Calculated properties

DFT (r2SCAN) gives orthorhombic NbW2MoSi8 (space group #65) a lattice constant a of 4.561 Å, a lattice constant b of 7.896 Å, a lattice constant c of 9.118 Å, a density of 7.901 g/cm³, a mean distance to the nearest neighbour of 2.616 Å and a shortest distance from Si to its first shell of neighbours of 2.605 Å. DFT-PBE predicts that tetragonal yttrium nickel borocarbide (space group #139) (-1% axial strain in the [001] direction) has a lattice constant a of 3.558 Å, a lattice constant c of 10.29 Å, a density of 6.114 g/cm³, a mean distance to the nearest neighbour of 1.859 Å, a shortest distance from Y to its first shell of neighbours of 2.516 Å and a longest distance from Y to its first shell of neighbours of 2.516 Å. When unstrained YNi2B2C (I4/mmm) is measured, a = 3.526 Å (298 K). DFT-PBEsol gives 4H-copper a lattice constant a of 2.517 Å, a lattice constant c of 8.275 Å, a density of 9.299 g/cm³ and a mean distance to the nearest neighbour of 2.517 Å. Experimentally, Cu (fcc, Fm-3m) has a density of 8890 kg/m³. PBE+D3(BJ) gives monoclinic Ta3Nb3Br16 (space group #8) ((001) in-plane biaxial strain of -0.5%) a lattice constant a of 12.14 Å, a lattice constant b of 7.009 Å, a lattice constant c of 13.54 Å, a density of 6.342 g/cm³, a mean distance to the nearest neighbour of 2.613 Å and a shortest distance from Nb to its first shell of neighbours of 2.566 Å.